{"formula": "VLi2N2", "sg": "P42/nmc", "case": "(102)-oriented surface", "xc": "r2SCAN meta-GGA", "γ_surf [J/m2]": 0.7}
{"formula": "BeB2O4", "sg": "Pc", "case": "(011)-oriented surface", "xc": "r2SCAN meta-GGA", "remark": "may be polar", "γ_surf [J/m2]": 1.6}
{"formula": "TiAlFeSrN2", "sg": "P21/m", "case": "(011)-oriented surface", "xc": "DFT (PBEsol)", "remark": "perhaps lowered by a distortion", "γ_surf [J/m2]": 1.4}
{"formula": "OsMn2Tc", "sg": "P4/mmm", "case": "(110)-oriented surface", "xc": "r2SCAN meta-GGA", "γ_surf [J/m2]": 2.6}
{"formula": "MoWB", "sg": "P4/mbm", "case": "(211)-oriented surface", "xc": "r2SCAN meta-GGA", "γ_surf [J/m2]": 3.2}
{"formula": "CoPd3S", "sg": "R-3c", "case": "(10-10) surface", "xc": "DFT (PBEsol)", "γ_surf [J/m2]": 1.3}
{"formula": "CrTb6Te2", "sg": "P-62m", "case": "(11-20)-oriented surface", "xc": "r2SCAN meta-GGA", "γ_surf [J/m2]": 0.8}
{"formula": "arsenic(III) telluride", "sg": "Cmc21", "case": "(100)-oriented surface", "xc": "r2SCAN+D4", "γ_surf [J/m2]": 0.2}